r²SCAN run on (3 3 1)-oriented GaFe8 surface in C2/m, monoclinic finished: surface energy = 2.5 J/m^2
r²SCAN run on VPt8 in I4/mmm, (211) surface finished: surface energy = 2.1 J/m^2